- (101)-oriented alpha-cristobalite SiO$_2$ with 4.9 Q3 Si-OH surface sites per nm², band of the bend of OH bonded to Si (mixed with the Si-O stretch of OH bonded to Si; motion of the slab's own bonds; 3 modes per cell) at the reacting site before the step O-H* + Hf(OiPr)4 → O-Hf(OiPr)3* + iPrOH, 1.6 nm² cell: rev-vdW-DF2 (remark: not checked against measurements) infrared intensity (per cell, field normal to the surface) 40 km/mol